Calculations on O$_\text{i}^{0}$ in LiLuS$_2$ [R$\bar{3}$m, No. 166] (28-atom cell) with WC yield a computed widest DOS gap near the Fermi level E$_F$ of 1.880 eV and a computed energy of the lowest unoccupied state relative to the highest occupied state of 1.880 eV.
With HSE06 hybrid DFT, we obtain for ordered Cs$_{0.2}$Rb$_{0.8}$Br(110) surface [I4/mmm, No. 139] (3.5 Å film) a computed min. direct gap of 5.120 eV.
With r²SCAN+D3(BJ), we obtain for a neutral N-on-Ga antisite in Hf4GaN2 [P21/m] (28-atom cell, from the pure elements) (remark: doubtful: it includes the strain energy of another functional's geometry) a formation enthalpy of -1.11 eV.
With r²SCAN+SOC, we obtain for Nb$_5$Rh [P2/m, No. 10] a computed band gap of 0.00 eV.
Calculations on Pd$_2$CuSn [P4/mmm, No. 123] with vdW-DF-cx yield an electronic density of states near the Fermi level (within about 0.4 eV) of 0.409 states/eV per atom.
With r2SCAN meta-GGA, we obtain for the (101) surface of Y5RhPd4 [P4/mmm] (10.1 Å film) a work function of 3.52 eV.
With r²SCAN+D4, we obtain for Ga$_\text{C}$ (site 3 of 4) in AgC$_4$NH$_3$I [P$\bar{1}$, No. 2] (1 in 16) a net spin magnetization integrated over the cell of 1 μB and a largest atomic spin magnetic moment of 0.293 μB.
Calculations on H$_\text{i}^{0}$ in MnIn$_2$SnO$_6$ [R3, No. 146] (40-atom cell, from the pure elements) with HSE06 hybrid DFT (remark: doubtful: it includes the strain energy of another functional's geometry) yield a formation enthalpy of 1.24 eV.
With DFT (PBEsol), we obtain for Fe$_\text{Ru}$ (site 3 of 3) in Ru$_5$NiAl$_6$ [P4/mmm, No. 123] (1 in 20) an electronic density of states near the Fermi level (within about 0.4 eV) of 0.655 states/eV per atom, a spin polarization ratio near the Fermi energy of -6.88 % and a largest atomic spin magnetic moment of 1.198 μB.
With DFT (PBEsol), we obtain for Ti$_3$Ir$_2$In$_3$ [P$\bar{6}$2m, No. 189] an electronic density of states near the Fermi level (within about 0.4 eV) of 0.536 states/eV per atom.
Calculations on Hf$_5$MoFe$_4$(110) surface [P4/mmm, No. 123] (4.4 Å film) with DFT (PBEsol) yield an electronic density of states near the Fermi level (within about 0.2 eV) of 1.156 states/eV per atom.
Calculations on Au$_\text{Ni}$ in Cu3Au-type PtNi$_3$ (1 in 24) with HSE06 hybrid DFT (remark: doubtful: the cell isn't fully relaxed) yield an electronic density of states near the Fermi level (within about 0.4 eV) of 0.380 states/eV per atom, a spin polarization ratio near the Fermi energy of -56.02 %, a net spin magnetization integrated over the cell of 25.4 μB and a largest atomic spin magnetic moment of 1.259 μB.
With HISS, we obtain for RuNbO4 [I41md] (remark: doubtful) a computed band gap of 2.56 eV.
Calculations on a (0001)-oriented film of Ta$_2$Nb$_5$ (about 13 Å thick ({111} on the underlying cubic axes), with Ti for the outermost Ta) with DFT (PBEsol) yield a work function of 3.60 eV.
Calculations on ordered Mg$_2$Si$_{0.5}$Ge$_{0.5}$ [P4/mmm, No. 123] with r²SCAN0 yield a mean atomic volume of 21.1 Å3/atom.
Calculations on a (001) film of Sr2TcO4 (about 13 Å thick, with Pb for the outermost Sr) with TM yield a work function of 2.65 eV.
With MS-B86bl, we obtain for CaRuCoSi$_2$(100) surface [I$\bar{4}$m2, No. 119] (10.0 Å film) a work function of 4.03 eV.
With PBEsol+SOC, we obtain for Sc$_2$FePt [Fm$\bar{3}$m, No. 225] an electronic density of states near the Fermi level (within about 0.4 eV) of 0.514 states/eV per atom.
Calculations on Au$_\text{Al}$ in aluminium diboride [P6/mmm, No. 191] (4.17% Au) with HSE06 hybrid DFT yield an electronic density of states near the Fermi level (within about 0.4 eV) of 0.117 states/eV per atom.
Calculations on Y$_3$CuAl$_5$ [P$\bar{6}$2m, No. 189] with DFT (PBEsol) yield a formation energy of -0.51 eV/atom.
Calculations on MgHg₂STeSe [P1] with HSE06 hybrid DFT yield a Debye temperature derived from elastic moduli of 175.6 K.
With DFT (PBEsol), we obtain for Cd substituting for Al in Fe3Co4Al [P4/mmm] (1 in 4) (remark: doubtful) a spin polarization ratio near the Fermi energy of -41.34 %.
Calculations on ScPt$_6$Zn [P4/mmm, No. 123] with BEEF-vdW yield an electronic density of states near the Fermi level (within about 0.4 eV) of 0.753 states/eV per atom.
Calculations on BaHfSe$_3$(001) surface [Cmcm, No. 63] (5.2 Å film) with HISS (remark: doubtful: it includes the strain energy of another functional's geometry) yield a specific surface energy of 0.32 J/m².
Calculations on Hf$_2$Pt$_2$Se$_5$Te$_3$ [Pm, No. 6] with rVV10 yield an electronic density of states near the Fermi level (within about 0.4 eV) of 0.268 states/eV per atom.
Calculations on Ga$_\text{Al}$ (9-fold site) in PdAl$_5$ [I4/mcm, No. 140] (1 in 40) with HSE06 hybrid DFT yield an electronic density of states near the Fermi level (within about 0.4 eV) of 0.216 states/eV per atom.
With r2SCAN meta-GGA, we obtain for ZrTi3Pd12 [P-3m1] an electronic density of states near the Fermi level (within about 0.4 eV) of 0.440 states/eV per atom and a mixing enthalpy with respect to P63/mmc TiPd$_3$ and P63/mmc ZrPd$_3$ of 7.836 meV per atom.
Calculations on TiNi3Zn2 [P4/mmm] with MACE-MPA-0 (machine-learned potential) yield a mean atomic volume of 12.7 Å3/atom.
Calculations on UCrO$_4$(001) surface [P2$_1$/c, No. 14] (10.7 Å film) with r2SCAN meta-GGA (remark: doubtful) yield an ionisation energy of 4.11 eV.
With DFT-LDA, we obtain for V$_\text{Na}^{0}$ (13-fold site) in Na$_5$GaGe$_2$ [P2$_1$/m, No. 11] (32-atom cell, from the pure elements) (remark: doubtful: it includes the strain energy of another functional's geometry) a formation enthalpy of 1.06 eV.
With HSE12+SOC, we obtain for cadmium(II) telluride(100) surface [P4$_2$/mnm, No. 136] (11.9 Å film) an electron affinity χ of 3.65 eV. When CdTe (zinc blende, F-43m) is measured, the electron affinity is 4.3 eV.
With optB86b-vdW, we obtain for RbLiPdF$_6$ [P312, No. 149] a computed widest DOS gap near the Fermi level E$_F$ of 2.429 eV and a computed energy of the lowest unoccupied state relative to the highest occupied state of 2.429 eV.